TASK gives a •Si≡C3 center with S added close to the SiO₂/4H-SiC{0001} interface (at a depth of 0.8 Å in 4H-SiC, measured from interface 1 between its Si face (0001) and SiO₂) (remark: one site in one model; shallow levels aren't counted; a lower structure may be missing; the passivant also bonds to other atoms; its rebonding leaves an atom further out short of a bond; its depth differs with its charge) a most stable defect charge state at the valence-band edge of 4H-SiC of 1 e and a stable defect charge in the n-type limit (E_F = E_CBM) of 4H-SiC of -1 e.